DFT results

According to DFT (r2SCAN), orthorhombic La₂CP₃ (Imm2) (at the lattice parameters of La₂B₃C) has a theoretical band-gap energy of 0.00 eV.